| crystal | space group | method | result | experimental value |
|---|---|---|---|---|
| Pb₃SSeTe | P3m1 | SevenNet-l3i5 (machine-learned potential) | shear modulus (Hill average) 21.48 GPa; Young's modulus (Hill average) 55.41 GPa; elastic constant C11 70.44 GPa; elastic constant C12 26.55 GPa; elastic constant C13 34.83 GPa; elastic constant C33 62.15 GPa | - |
| tantalum chromium nitride (TaCrN$_{2}$) | P-6 | MACE-MPA-0 (machine-learned potential) | shear modulus (Hill average) 56.19 GPa; Young's modulus (Hill average) 156.5 GPa; elastic constant C11 271.2 GPa; elastic constant C12 226.2 GPa; elastic constant C13 187.8 GPa; elastic constant C33 479.4 GPa | - |
| rhombohedral Sb | R-3m | PBE | shear modulus (Hill average) 23.81 GPa; Young's modulus (Hill average) 58.03 GPa; elastic constant C11 89.22 GPa; elastic constant C12 23.23 GPa; elastic constant C13 19.83 GPa; elastic constant C33 35.78 GPa | shear modulus = 20 GPa (trigonal), Young's modulus = 77.9 GPa (298 K), C11 = 101 GPa (trigonal, single crystal, 298 K), C12 = 34.5 GPa (single crystal, 295 K), C13 = 26.4 GPa (single crystal, 298 K), C33 = 44.8 GPa (trigonal, single crystal, 298 K) |
| gallium aluminum arsenide (GaAl$_{2}$As$_{3}$) | P3m1 | GFN1-xTB (tight binding) | shear modulus (Hill average) 28.48 GPa; Young's modulus (Hill average) 74.31 GPa | - |